First-principles data

Calculations on a full inhibitor layer of butylphosphonic acid (bound by BuPO3H2 + OH* → PC4H10O3* + H2O) on OH-terminated a-MoO3 (4.1 OH/nm²) as a model for molybdenum native oxide (1.46 nm² cell, 3.4 molecules per nm²) with r2SCAN+rVV10 (remark: one patch of a glass that a learned potential made; sensitive to the site; some protons have moved) yield a mean length of the O-Mo bonds to the surface of 2.04 Å, a mean length of the P-Mo bonds to the surface of 2.72 Å, a mean Bader charge of a molecule's largest adsorbed fragment of -0.40 e and a change in the cell's dipole moment from the uninhibited surface (positive if its positive end points outward) of 0.84 e Å.